1. ScPt (110) (Pm-3m) contact to potassium hydride (100) (Fm-3m), coincidence cell 2: r2SCAN+rVV10 with HSE06 band edges (remark: this method failed a lab check: a barrier's change between two metals on one substrate) Schottky barrier Φ_n 0.897 eV, Schottky barrier Φ_p 3.61 eV
2. junction between gallium antimonide and In0.5625Al0.4375As, coherently strained to (001)-oriented GaSb: HSE06 + SOC CBO (In0.5625Al0.4375As relative to GaSb) -0.376 eV, VBO (GaSb relative to In0.5625Al0.4375As) 0.674 eV, computed bandgap of GaSb 0.589 eV, computed bandgap of In0.5625Al0.4375As 0.887 eV